compound & symmetry & system & theory & remark & defect formation energy [eV] \\
\hline
orthorhombic cadmium orthostannate & - & neutral Sn_{Cd} center, supercell size: 28 atoms, reference: pure elements & vdW-DF-cx & doubtful: it includes the strain energy of another functional's geometry & 0.29 \\
YSc4N5 & Immm, orthorhombic & neutral V_{N} center (site 1 of 3), supercell size: 30 atoms, reference: pure elements & PET-MAD-S 1.6+D3(BJ) (machine-learned potential) & - & 4.54 \\
LiAg2 & P-3m1 & neutral O interstitial, 27-atom cell, Li-rich & MACE-MPA-0 (machine-learned potential) & - & -2.64 \\
orthorhombic lithium magnesium nitride & - & neutral Li_{Mg} center, supercell size: 24 atoms, reference: pure elements & r²SCAN & doubtful: it includes the strain energy of another functional's geometry & 2.00 \\
Si2GeN4 & P21/m, monoclinic & neutral V_{N} center (site 4 of 4), supercell size: 28 atoms, reference: pure elements & WC & doubtful: it includes the strain energy of another functional's geometry & 5.06 \\
Ge2SbGaTe5 & P3m1, trigonal & neutral Ge_{Sb} center, supercell size: 36 atoms, reference: pure elements & LDA & doubtful: it includes the strain energy of another functional's geometry & 0.28 \\
AgCuAl3 & P3m1, trigonal & neutral V_{Al} center (12-fold site), supercell size: 30 atoms, reference: pure elements & LDA & doubtful: it includes the strain energy of another functional's geometry & 0.51 \\
Co3PtGeSi3 & R3, rhombohedral & neutral Co_{Pt} center, supercell size: 32 atoms, reference: pure elements & GGA-PBE & - & -0.68 \\
WSSe & P-3m1, trigonal & neutral Se_{S} center, supercell size: 24 atoms, reference: pure elements & PET-OMat-S+D3(BJ) (machine-learned potential) & - & 0.57 \\
Ga2Al5As7 & P1, triclinic & neutral Ga_{Al} center (site 3 of 3), supercell size: 28 atoms, reference: pure elements & PET-MAD-S 1.6 (machine-learned potential) & - & 0.35 \\
Sc5Al3N8 & P-6m2, hexagonal & neutral V_{N} center (site 4 of 5), supercell size: 48 atoms, reference: pure elements & SevenNet-l3i5 (machine-learned potential) & - & 2.89 \\
InAlO3 & Cm, monoclinic & neutral V_{In} center (4-fold site), supercell size: 30 atoms, reference: pure elements & GGA-PBEsol & - & 7.35 \\
W4SeS7 & - & neutral S vacancy (site 1 of 3) in a sheet, 36-atom cell, from the pure elements & r²SCAN & - & 3.12 \\
Cd3SSe2 & Cm, monoclinic & neutral V_{Se} center (site 3 of 4), supercell size: 36 atoms, reference: pure elements & MACE-MPA-0 (machine-learned potential) & - & 2.56 \\
2H-cuprous aluminate & - & neutral F_{i} center, supercell size: 32 atoms, reference: pure elements & SevenNet-l3i5+D3(BJ) (machine-learned potential) & - & -0.95 \\
CdZn5S6 & P3m1, trigonal & neutral V_{Zn} center (site 3 of 5), supercell size: 36 atoms, reference: pure elements & PBE+D3 & doubtful: it includes the strain energy of another functional's geometry & 4.05 \\
zinc-blende cadmium(II) oxide & - & neutral Cd_{i} center, oxygen-rich, 32 atoms/cell & GGA-PBE & - & 3.59 \\
HfTa2NbC4 & C2/m, monoclinic & neutral Hf_{Ta} center, supercell size: 32 atoms, reference: pure elements & PET-OMAD-S (machine-learned potential) & - & -0.76 \\
8H-ZnS & P63mc & neutral Zn vacancy (site 2 of 4), 48-atom cell, S-rich & LDA & doubtful: it includes the strain energy of another functional's geometry & 2.46 \\
RuPdSi4 & R-3m, rhombohedral & neutral V_{Si} center (10-fold site), supercell size: 24 atoms, reference: pure elements & GGA-PBE & - & 1.28 \\
Ag2GaAlSe4 & I-4 & neutral Al vacancy, 32-atom cell, from the pure elements & PET-OMat-S (machine-learned potential) & - & 3.99 \\
Si9Ge3N16 & P1 & neutral Si vacancy (site 7 of 9), 28-atom cell, from the pure elements & LDA & doubtful: it includes the strain energy of another functional's geometry & 12.38 \\
Ga2Al2SiO8 & C2/m & neutral Li interstitial, 39-atom cell, from the pure elements & MACE-MPA-0 (machine-learned potential) & - & -1.34 \\
Ti4InAlC2 & P-6m2 & neutral Ti vacancy (site 2 of 2), 32-atom cell, from the pure elements & RPBE & doubtful: it includes the strain energy of another functional's geometry & 4.95 \\